Calculated properties

## CaZrCo4Si4 [C2/m, monoclinic], -0.75% uniaxial strain along [010]
DFT (LDA) results
remark: doubtful: the average over energy may be far from the value at the Fermi level itself, and can even change the other way
density of states within about 0.2 eV of the Fermi energy: 0.553 states/eV per atom

## LaLuO2S [P3m1], -1.5% biaxial strain in the (0001) plane
PBE0@PBE results
calculated energy gap: 4.8 eV

## ordered WS0.25Se1.75 [P3m1, trigonal], -2% biaxial strain in the (0001) plane
PET-OMAD-S+D3(BJ) (machine-learned potential) results
E_strain: 12.69 meV atom⁻¹
mean in-plane stress σ∥ (positive = tensile): -5.610 GPa

## K14Mn2O9 [P-3, trigonal]
PBE+U results
magnetization M: 0.4 μ_B/atom

## TiRuPtSi2 [I-4m2, tetragonal]
DFT-PBE results
enthalpy of formation: -0.6 eV per atom

## monoclinic zirconium(IV) oxide, +1.5% uniaxial strain along [010]
DFT-PBEsol results
effective mass of electrons: 1.25 m_e

## NaLiNb2O6 [R3], +1% biaxial strain in the (0001) plane
CHGNet 0.3.0 (machine-learned potential) results
V/N: 12 Å^3/atom

## Al2B2N3Sb [P-6m2]
rev-vdW-DF2 results
enthalpy of formation: 1.9 eV per atom